| Compound | Space group | System | experiment | Theory | Result |
|---|---|---|---|---|---|
| LaFe2Si2 | I4/mmm | (001)-oriented surface | - | PET-MAD (on structures that it relaxed, not DFT) | energy barrier for dissociating gaseous N2 on the surface from a machine learning force field (MLFF), with structures optimised by the same model 1.26 eV; activation energy for N2* dissociation (ML potential energies and geometries) 1.72 eV |
| LiSiS | P-3m1 | - | - | DFT (r2SCAN) | net spin moment 0.00 μB/atom |
| LiSAF | P-31c | - | optical gap = 10.4 eV (optical absorption edge) | r²SCAN+rVV10 | calculated energy gap 8.32 eV |
| HO–Si(O)(O)–S–Si–OH surface dimer at +0.5% strain | - | - | - | DFT-PBE | strain and steric energy 0.44 eV per dimer; ionization potential 4.46 eV |
| Pt/Co/Ru(0001) surface (T = 200 °C) | - | - | - | RPBE harmonic vibrations | ν(M–CO) of atop CO 410 cm^-1; atop CO C-O stretch 2057 cm^-1 |
| dolomite-type CaSn(BO3)2 | - | (10-14)-oriented surface | - | HSE06, with the vacuum from r²SCAN+rVV10 | ionization energy (HSE06) 8.28 eV; HSE06 electron affinity 2.32 eV |
| IrZn | Pm-3m | (110)-oriented surface | - | DFT (r2SCAN) | surface energy σ 2.02 J m-2 |
| Li3Bi5I12 | R3 | - | - | DFT (r2SCAN) | mass density 5.12 g/cm3; formation energy ΔEcp relative to the most competing phases 36 meV/atom; cohesive energy Ec 2.26 eV atom⁻¹ |